Simulation summary

crystal & space group & method & result \\
\hline
CaMg7Te16O40 & P222 & HSEsol & average volume per atom 14.7 Å3/atom \\
FeTcO3 & Pna2_1, #33 & HSE06 & calculated E_g 1.73 eV \\